Simulation summary

Bi2Ge3Te6 (space group R-3m) by r2SCAN+rVV10 -> bulk modulus 37 GPa
Ag2In2Te3S (space group C2) by r2SCAN+rVV10 -> bulk modulus 45 GPa
Sr5LaZn6 (space group Cmmm) by DFT (r2SCAN) -> bulk modulus 31 GPa
Tb2Tl (space group Pmmn) by DFT (r2SCAN) -> bulk modulus 58 GPa
PtPS4 (space group P-1) by r2SCAN+rVV10 -> bulk modulus 16 GPa
Mg2MnAsO6 (space group P1) by r2SCAN+U -> bulk modulus 178 GPa
Mg3MoO6 (space group R3) by DFT (r2SCAN) -> bulk modulus 150 GPa
HfNb3 (space group Immm) by DFT (r2SCAN) -> bulk modulus 151 GPa
hexagonal KLiSO4 by DFT (r2SCAN) -> bulk modulus 40 GPa
ScPtCu2 (space group I4/mmm) by DFT (r2SCAN) -> bulk modulus 152 GPa
VCr2Si (space group Ama2) by DFT (r2SCAN) -> bulk modulus 197 GPa
Cs2RbBiF6 (space group Fm-3m) by DFT (r2SCAN) -> bulk modulus 29 GPa
V2MoTe6 (space group C2/m) by r2SCAN+rVV10 -> bulk modulus 32 GPa
CsLa3F10 (space group Fm-3m) by DFT (r2SCAN) -> bulk modulus 76 GPa
VIr2Al8 (space group Immm) by DFT (r2SCAN) -> bulk modulus 152 GPa
K2HfF6 (space group Fm-3m) by DFT (r2SCAN) -> bulk modulus 18 GPa
V3W3Mo (space group P-1) by DFT (r2SCAN) -> bulk modulus 258 GPa
Ca2MgPt3Al4 (space group P-4m2) by DFT (r2SCAN) -> bulk modulus 94 GPa
LaZnIn (space group P63mc) by DFT (r2SCAN) -> bulk modulus 60 GPa
SrSc2Te4 (space group Pnma) by r2SCAN+rVV10 -> bulk modulus 49 GPa
Ba2Zn3Ga4Sn (space group P-4m2) by DFT (r2SCAN) -> bulk modulus 52 GPa
LiGdTe2 (space group R-3m) by r2SCAN+rVV10 -> bulk modulus 36 GPa
Zr2Pd3Au (space group P4mm) by DFT (r2SCAN) -> bulk modulus 165 GPa
HfTiCo2Ir2Al2 (space group P-4m2) by DFT (r2SCAN) -> bulk modulus 202 GPa